First-principles data

| formula | symmetry | case | functional | result |
|---|---|---|---|---|
| Li2CoIn8 | P4/mmm | (101) surface | r2SCAN | electron work function 3.96 eV |
| CaV2O(PO4)2 | Pnma | - | r2SCAN+U | modulus of elasticity in shear 52 GPa; Young's modulus 132 GPa |